Simulation summary

The point defect Sn_In in SrAu2In in R-3m, no. 166 (sublattice concentration 1/8) was studied in HSE, where its average DOS within approximately ±0.4 eV of the Fermi level equals 0.395 states/eV per atom.
Within r²SCAN, the point defect Mn_V in VW2Si6 in I4/mmm, no. 139 (sublattice concentration 1/4) is found to have an average DOS within approximately ±0.4 eV of the Fermi level of 0.215 states/eV per atom.
Pt5Zn3 in Cmmm, no. 65 was studied in WC, where its average DOS within approximately ±0.4 eV of the Fermi level equals 0.515 states/eV per atom.
The neutral point defect B_i in AuNiSb in F-43m, no. 216 (periodic cell with 24 atoms) was studied in SCAN+rVV10, where its average DOS within approximately ±0.4 eV of the Fermi level equals 0.464 states/eV per atom.
A neutral W-on-Zn antisite in W2Ir3Zn in P4/mmm (24-atom cell) was studied in r²SCAN, where its average DOS within approximately ±0.4 eV of the Fermi level equals 0.371 states/eV per atom.
The neutral point defect H_i in Zr2Ta2WC5 in C2/m, no. 12 (periodic cell with 30 atoms) was studied in r²SCAN+rVV10+SOC, where its average DOS within approximately ±0.4 eV of the Fermi level equals 0.251 states/eV per atom.
Sr2Ga6Al7Si in Immm, no. 71 (near configuration) was studied in r²SCAN+SOC, where its average DOS within approximately ±0.4 eV of the Fermi level equals 0.271 states/eV per atom.
Within r²SCAN+D3(BJ), the neutral point defect v_S (site 7 of 7) in Ta2Mo2S7Te in P3m1, no. 156 (periodic cell with 36 atoms) is found to have an average DOS within approximately ±0.4 eV of the Fermi level of 0.328 states/eV per atom.
Within r²SCAN+rVV10, W substituting for V in B2 VRu in Pm-3m (1 in 16) is found to have an average DOS within approximately ±0.4 eV of the Fermi level of 1.275 states/eV per atom.
The point defect As_S (site 4 of 4) in TaWS4 in R3m, no. 160 (sublattice concentration 1/16) was studied in rVV10, where its average DOS within approximately ±0.4 eV of the Fermi level equals 0.374 states/eV per atom.
Within GGA-PBEsol, the neutral point defect Hf_Al in HfCoAl in P31m, no. 157 (periodic cell with 27 atoms) is found to have an average DOS within approximately ±0.4 eV of the Fermi level of 0.666 states/eV per atom.
Na substituting for Sr in SrYIr4 in F-43m (1 in 4) was studied in r²SCAN+D3(BJ)-ATM, where its average DOS within approximately ±0.4 eV of the Fermi level equals 0.624 states/eV per atom.
Within r²SCAN, the neutral point defect Ta_Ni in Ta2Pd9Ni in P4/mmm, no. 123 (periodic cell with 48 atoms) is found to have an average DOS within approximately ±0.4 eV of the Fermi level of 0.569 states/eV per atom, a near-EF spin polarization of -17.24 %, a net magnetic moment of the simulation cell (spin only) of 2.971 μB and a largest local magnetic moment (spin contribution) of 0.960 μB.
The neutral point defect Pd_In (14-fold site) in CaPd6In6 in C2/m, no. 12 (periodic cell with 26 atoms) was studied in GGA-PBEsol, where its average DOS within approximately ±0.4 eV of the Fermi level equals 0.453 states/eV per atom.
Within vdW-DF2, the neutral point defect v_Si in ScZrSi in P4/nmm, no. 129 (periodic cell with 24 atoms) is found to have an average DOS within approximately ±0.4 eV of the Fermi level of 0.923 states/eV per atom.
The point defect Cl_O in cubic perovskite BaNbO3 (sublattice concentration 1/24) was studied in rMS-RPBEl (remark: doubtful), where its average DOS within approximately ±0.4 eV of the Fermi level equals 0.288 states/eV per atom.
The neutral point defect B_i in Ag7Cu2 in C2/m, no. 12 (periodic cell with 36 atoms) was studied in LDA, where its average DOS within approximately ±0.4 eV of the Fermi level equals 0.268 states/eV per atom.
The point defect I_Te in PtTe in R-3m, no. 166 (sublattice concentration 1/26) was studied in LDA, where its average DOS within approximately ±0.4 eV of the Fermi level equals 0.444 states/eV per atom.
Cd substituting for Hf (6-fold site) in Hf3Si2 in P4/mbm (1 in 18) was studied in HSE, where its average DOS within approximately ±0.4 eV of the Fermi level equals 0.421 states/eV per atom.
Ta2Ru5Al3 in P-1 was studied in r²SCAN, where its average DOS within approximately ±0.4 eV of the Fermi level equals 0.377 states/eV per atom.
Within optB88-vdW, Ba2Mg4Sn3Ge in P-4m2, no. 115 is found to have an average DOS within approximately ±0.4 eV of the Fermi level of 0.291 states/eV per atom.
Pd3NiSe8 in C2/m, no. 12 was studied in GGA-PBEsol, where its average DOS within approximately ±0.4 eV of the Fermi level equals 0.427 states/eV per atom.
Within rev-vdW-DF2, the neutral point defect v_Hf (site 2 of 3) in Hf3ZrSe7Te in P3m1, no. 156 (periodic cell with 36 atoms) is found to have an average DOS within approximately ±0.4 eV of the Fermi level of 0.362 states/eV per atom.
Within r²SCAN, Sr2Ga3 in C2/c, no. 15 is found to have an average DOS within approximately ±0.4 eV of the Fermi level of 0.534 states/eV per atom.